First-principles data

Crystal & Theory & Remark & Result \\
\hline
amorphous SiAlOxNy (Si:Al = 76:24, O:N = 66:34) & r2SCAN+rVV10 & a learned potential made the glass & density 2.695 g/cm^3; elastic modulus (E) 135 GPa; avg. CN of cations 4.02; mean nearest-neighbour bond distance 1.711 angstrom; ΔE_form -2.26 eV per atom \\
amorphous Zn₀.₆₉In₀.₂₄W₀.₀₇O₁.₂₆ & r2SCAN with HSE06's shift & a learned potential made the glass & n(633 nm) 2.109 \\
amorphous La60Nb40 oxide & r²SCAN & a learned potential made the glass & zero-frequency dielectric constant 22.1 \\
amorphous Sn45Zn39In16 oxide & r2SCAN with HSE06's shift & a learned potential made the glass & n(633 nm) 2.081 \\
amorphous As₁₀Ge₉Sb₁₁Se₇₀ & r2SCAN+rVV10 & a learned potential made the glass & density 4.576 g/cm^3; elastic modulus (E) 16.0 GPa; average atomic coordination 2.41; mean nearest-neighbour bond distance 2.462 angstrom; ΔE_form -0.0959 eV per atom \\
amorphous As₂₉Ge₃₂Se₃₉ & r2SCAN with HSE06's shift & a learned potential made the glass & n(1550 nm) 3.328 \\
amorphous Sn₀.₃₃In₀.₃Ga₀.₂Zn₀.₁₇O₁.₅₈ & r2SCAN+rVV10 & a learned potential made the glass & density 6.294 g/cm^3; elastic modulus (E) 113 GPa; avg. CN of cations 5.27; mean nearest-neighbour bond distance 2.051 angstrom; ΔE_form -1.78 eV per atom \\
amorphous Ge₄₉Sb₁₇Se₃₄ & r2SCAN with HSE06's shift & a learned potential made the glass; this method failed a lab check: Tauc gap, between like materials & theoretical band gap energy by the Tauc method 0.472 eV \\